compound, case, theory, remark, ¹⁷O quadrupole coupling constant (C_Q) [MHz]
amorphous Ga2O3, "O atom (bonded to 3 Ga at 1.82 to 2.00 Å) (the higher in coupling of 2 such), defect-free, quenched sample 7", LAK on r2SCAN geometries, such values missed their lab check; a learned potential made the glass, 6.28
amorphous Ga-Zn-O with Ga:Zn = 1:2, "O atom (bonded to 1 Ga and 3 Zn at 1.85 to 2.23 Å), no defects, quench #4", LAK on r2SCAN geometries, such values missed their lab check; a learned potential made the glass, -1.75